Calculated properties

Q: What does ωB97X give for Kr (space group Pm-3n) (at 3 GPa)?
A: The calculated band gap is 12.9 eV.
When Kr (solid, Fm-3m) at ambient pressure is measured, the band gap is 11.7 eV (from Wannier series limit, n=2 and 3 lines, optical exciton series).

Task: estimate the PBEsol result for PbSi3C3Sn (space group Pm) (in the GeSi3C3Sn lattice).
Answer: calculated band gap 0.0 eV

Task: estimate the GW (G0W0 from PBE) result for ScZnAlO4 (space group Imma) (on the lattice of ScZnGaO4).
Answer: calculated band gap 5.0 eV

Q: What does evGW@r²SCAN give for Be2Zn2TeSe3 (space group Pm)?
A: The calculated band gap is 3.1 eV.

Task: estimate the HSE12s result for Zr3S4Te2 (space group P3m1) (ε_biax = -2% in the (0001) plane).
Answer: calculated band gap 0.0 eV

Q: What does HSE06 give for Rb2PdH6 (space group Fm-3m) (under uniaxial strain of +1.6% in the [110] direction)?
A: The calculated band gap is 4.5 eV.

Q: What does HISS give for YbCo2 (space group I41/amd)?
A: The calculated band gap is 0.0 eV.

Q: What does r2SCAN give for LaMgNi2Ga2 (space group P-3m1) (at 6 GPa)?
A: The calculated band gap is 0.0 eV.

Task: estimate the HSE06 result for Ba2SSe (space group P4/mmm).
Answer: calculated band gap 3.0 eV

Task: estimate the MS2 result for Sc2PbHfO6 (space group R3) (in the Sc2PbTiO6 lattice).
Answer: calculated band gap 3.3 eV

Task: estimate the PBEsol result for TiTaMoAl (space group Pmmm) (remark: doubtful: it relaxed to a cell whose proportions differ from the given one's by over 8%).
Answer: calculated band gap 0.0 eV

Q: What does PBEsol give for Cd2Be3S3Se2 (space group R3m)?
A: The calculated band gap is 1.0 eV.

Q: What does HSE06 give for BaSr5Si2O10 (space group Fmm2) (-3.6% biaxial strain in (001), no Poisson relaxation)?
A: The calculated band gap is 5.4 eV.

Q: What does BEEF-vdW give for Rb2TlKH4 (space group Cmmm)?
A: The calculated band gap is 1.8 eV.

Task: estimate the HSE06 result for chalcopyrite CuGaSe2 (space group I-42d).
Answer: calculated band gap 1.4 eV
When CuGaSe2 (I-42d) is measured, the band gap is 1.7 eV (chalcopyrite).

Task: estimate the r²SCAN+D4+SOC result for Cd5Cu (space group P4/mmm) (on the lattice of Au5Cu).
Answer: calculated band gap 0.0 eV

Task: estimate the PBE0 result for Al3AsSb2 (space group Imm2) (P = 1.5 GPa).
Answer: calculated band gap 2.3 eV

Task: estimate the M05-2X result for InHI (space group Immm).
Answer: calculated band gap 3.9 eV

Task: estimate the r²SCAN+SOC result for ZrNi6Al (space group P4/mmm) (P = 4 GPa).
Answer: calculated band gap 0.0 eV

Q: What does r2SCAN give for VNi (space group P21/m) (under uniaxial strain of -1.6% in the [010] direction)?
A: The calculated band gap is 0.0 eV.

Task: estimate the M06 result for CsScTe2 (space group R-3m).
Answer: calculated band gap 2.2 eV

Task: estimate the HSE06 result for SrBeSbH (space group P3m1).
Answer: calculated band gap 2.0 eV

Task: estimate the r2SCAN result for Ga2BNP2 (space group Cm).
Answer: calculated band gap 0.5 eV

Task: estimate the rev-vdW-DF2 result for 3R-MoS2 (ε_biax = -1.6% in the (0001) plane).
Answer: calculated band gap 0.9 eV

Task: estimate the SCAN+rVV10 result for ZrTi2Ni3Si3 (space group P3m1) (on the lattice of ZrTi2Pt3Si3).
Answer: calculated band gap 0.7 eV

Q: What does HSE06 give for Ag3SO4F (space group P-43m) (P = 16 GPa)?
A: The calculated band gap is 2.5 eV.

Task: estimate the HSE06 result for CaIn2SnO6 (space group R3) (P = 6 GPa).
Answer: calculated band gap 3.6 eV

Q: What does B1WC give for B2BrI5 (space group Pm) (P = 6 GPa)?
A: The calculated band gap is 2.8 eV.

Task: estimate the HISS result for Ba2CaLaSb2 (space group P-4m2) (in the Ba2CaScSb2 lattice).
Answer: calculated band gap 0.0 eV

Q: What does LDA give for MoWSe3Te (space group P3m1)?
A: The calculated band gap is 0.6 eV.

Q: What does GLLB-SC give for BeZnSe2 (space group R3m) (under uniaxial strain of +2% in the [0001] direction)?
A: The calculated band gap is 3.4 eV.

Task: estimate the HISS result for Al5N2P3 (space group R3m) (under uniaxial strain of -2.4% in the [11-20] direction).
Answer: calculated band gap 0.9 eV